We ran optB88-vdW//rev-vdW-DF2 on the reaction Rh(acac)(CO)2* → Rh(CH3C(O)CHC(CH2)O)(CO)2* + H* on Rh(111) precovered with 15.9 Zn per nm² (1.57 nm² cell, acac: acetylacetonate) (remark: the same calculation in rev-vdW-DF2 missed its lab check on clean surfaces' barriers; it binds differently on the clean surface) and found that its ΔE_a,app (covered − clean), with gas-phase reference states is 3.17 eV.

When the reaction SiH2I2* → SiH2I* + I* on Si-terminated tetragonal MoSi2(112) precovered with 4.0 PF3 per nm² (1.24 nm² of surface per periodic cell) is calculated with rev-vdW-DF2 (remark: this method missed its lab check on clean surfaces' barriers; the layer has a lower arrangement that the search missed; the surface itself rearranges; counts from the reactant's rearranged layer; the top may be too high, as its layer is in a higher form than the reactant's; the search may have missed a lower arrangement of the layer; only an estimate, as no saddle converged; it binds differently on the clean surface), the ΔE_a,app (covered − clean), with gas-phase reference states is 0.28 eV.

We ran rev-vdW-DF2 on H2O* + F* → HF* + OH* over Ir(211) at an F precoverage of 12.8 per nm² (1.09 nm² of surface per periodic cell) (remark: this method missed its lab check on clean surfaces' barriers; the layer rearranges into a higher form than its reference, and a lower one may exist; it binds differently on the clean surface; the clean surface's value is doubtful) and found that its ΔE_a,app (covered − clean), with gas-phase reference states is 0.46 eV.

We ran RPBE//rev-vdW-DF2 on ScCl3* → ScCl2* + Cl* on Al/Sc-terminated Al3Sc(111) with 8.6 preadsorbed CH3 per nm² (1.16 nm² of surface per periodic cell) (remark: only an estimate, as no saddle converged; it binds differently on the clean surface) and found that its ΔE_a,app (covered − clean), with gas-phase reference states is 2.78 eV.

When the elementary step CH3OH* → CH3O* + H* on EtCp-covered Ru(10-15) (1.8 EtCp nm⁻²) (1.69 nm² of surface per periodic cell) is calculated with RPBE//rev-vdW-DF2 (remark: the clean surface's cell may differ in width), the ΔE_a,app (covered − clean), with gas-phase reference states is 0.29 eV.

When the dissociation H2O* → OH* + H* on the Mo(110) surface precovered with 1.1 toluene molecules per nm² (1.75 nm² of surface per periodic cell) is calculated with optB88-vdW//rev-vdW-DF2 (remark: the same calculation in rev-vdW-DF2 missed its lab check on clean surfaces' barriers; the clean surface's cell may differ in width), the ΔE_a,app (covered − clean), with gas-phase reference states is 0.06 eV.

We ran optB88-vdW//rev-vdW-DF2 on the reaction SiCl4* → SiCl3* + Cl* on Co/Si-terminated CoSi(100) precovered with 1.9 (Cp) per nm² (1.56 nm² cell) (remark: the same calculation in rev-vdW-DF2 missed its lab check on clean surfaces' barriers; DFT didn't follow the whole path; the clean surface's cell may differ in width) and found that its ΔE_a,app (covered − clean), with gas-phase reference states is -0.29 eV.

We ran r2SCAN+rVV10//rev-vdW-DF2 on the dissociation of adsorbed N(CH3)2 into adsorbed CH3NCH2 and H on the O-covered, Al-terminated Al3Ta(110) surface (8.6 O nm⁻²) (1.4 nm² of surface per periodic cell) (remark: the same calculation in rev-vdW-DF2 missed its lab check on clean surfaces' barriers; the layer has a lower arrangement that the search missed; the surface itself rearranges; counts from the reactant's rearranged layer; the search may have missed a lower arrangement of the layer) and found that its ΔE_a,app (covered − clean), with gas-phase reference states is -0.53 eV.

We ran optB88-vdW//rev-vdW-DF2 on Si3H8* dissociation to SiH3SiHSiH3* + H* on the Si-terminated (011) surface of MnP-type RhSi, axes ordered b < a < c, with a precoverage of 12.6 Si per nm² (1.58 nm² of surface per periodic cell) (remark: the same calculation in rev-vdW-DF2 missed its lab check on clean surfaces' barriers; the search may have missed a lower arrangement of the layer; the clean surface was searched harder than the layer; it binds differently on the clean surface) and found that its ΔE_a,app (covered − clean), with gas-phase reference states is -0.11 eV.

We ran rev-vdW-DF2 on the reaction Ni(CH2CHCH2)(Cp)* → Ni(Cp)* + CH2CHCH2* on Al/Ni-terminated NiAl(110) precovered with 4.3 C2H5 per nm² (0.94 nm² of surface per periodic cell) (remark: this method missed its lab check on clean surfaces' barriers; the layer rearranges into a higher form than its reference, and a lower one may exist; DFT didn't follow the whole path; the clean surface's value is doubtful; it binds differently on the clean surface) and found that its ΔE_a,app (covered − clean), with gas-phase reference states is 0.80 eV.

We ran RPBE//rev-vdW-DF2 on the reaction H2* + Cl* → HCl* + H* on Al/Ir-terminated IrAl(110) precovered with 7.8 Cl per nm² (1.02 nm² cell) (remark: the layer rearranges into a higher form than its reference, and a lower one may exist; the clean surface's value is doubtful; it binds differently on the clean surface) and found that its ΔE_a,app (covered − clean), with gas-phase reference states is 1.20 eV.

When the reaction Ru(acac)3* → Ru(CH3C(O)CC(CH3)O)(acac)2* + H* on Al-terminated RuAl(100) precovered with 14.9 Al per nm² (1.61 nm² cell, acac: acetylacetonate) is calculated with r2SCAN+rVV10//rev-vdW-DF2 (remark: the same calculation in rev-vdW-DF2 missed its lab check on clean surfaces' barriers; the barrier may be far too high, as the path may not begin at the reactant's lowest pose; the layer is metastable; the barrier may be too low, as DFT didn't follow the whole path; it binds differently on the clean surface), the ΔE_a,app (covered − clean), with gas-phase reference states is -1.38 eV.

We ran optB88-vdW//rev-vdW-DF2 on cleavage of SiH3N(CH3)2* into SiH2N(CH3)2* + H* on a CoSi2(111) slab terminated by Si and pre-covered by 3.6 CO per nm² (1.12 nm² of surface per periodic cell) (remark: the same calculation in rev-vdW-DF2 missed its lab check on clean surfaces' barriers; the clean surface was searched harder than the layer; the clean surface's value is doubtful) and found that its ΔE_a,app (covered − clean), with gas-phase reference states is 0.15 eV.

When the reaction SiHCl3* → SiHCl2* + Cl* on Ru/Si-terminated CsCl-type RuSi(110) precovered with 6.2 CO per nm² (0.97 nm² cell) is calculated with optB88-vdW//rev-vdW-DF2 (remark: the same calculation in rev-vdW-DF2 missed its lab check on clean surfaces' barriers; DFT didn't follow the whole path; the clean surface's value is doubtful), the ΔE_a,app (covered − clean), with gas-phase reference states is 0.53 eV.

We ran optB88-vdW//rev-vdW-DF2 on the dissociation of adsorbed Si3H8 into adsorbed SiH3SiH2SiH2 and H on the F-covered, Si-terminated NbSi2(10-12) surface (16.3 F nm⁻²) (1.53 nm² of surface per periodic cell) (remark: the same calculation in rev-vdW-DF2 missed its lab check on clean surfaces' barriers; the layer has a lower arrangement that the search missed; the barrier may be far too high, as the path may not begin at the reactant's lowest pose; the surface itself rearranges; counts from the reactant's rearranged layer; the top may be too high, as its layer is in a higher form than the reactant's; may include a further rebuilding of the surface; it binds differently on the clean surface) and found that its ΔE_a,app (covered − clean), with gas-phase reference states is 2.55 eV.

We ran r2SCAN+rVV10//rev-vdW-DF2 on the dissociation of adsorbed MoO2Cl2 into adsorbed MoO2Cl and Cl on the O-covered, Si-terminated Mo3Si(110) surface (11.8 O nm⁻²) (1.35 nm² of surface per periodic cell) (remark: the same calculation in rev-vdW-DF2 missed its lab check on clean surfaces' barriers; the layer has a lower arrangement that the search missed; the surface itself rearranges; the layer rearranges into a higher form than its reference, and a lower one may exist) and found that its ΔE_a,app (covered − clean), with gas-phase reference states is 1.53 eV.